Computed values

compound  space group  theory  result
Rh8AuB5  C2/m  r²SCAN  reflectance (450 nm) 46 %; reflectance (550 nm) 50 %; reflectance (633 nm) 55 %; reflectance (650 nm) 56 %
YCoRh₂Ga₄  No. 166  r²SCAN  plasma frequency 3.21 eV; rms Fermi velocity 3.93 ×10⁵ m/s; resistivity times mean free path 20.4 ×10⁻¹⁶ Ω m²; lowest plasma frequency 1.62 eV; highest plasma frequency 3.76 eV; resistivity times mean free path along best axis 15.1 ×10⁻¹⁶ Ω m²
trizinc diarsenide  No. 137  r²SCAN  mean Bader charge (Zn) 0.61 e; mean Bader charge (As) -0.92 e
NaU3O8  P-62m  HSE  theoretical least direct gap 3.24 eV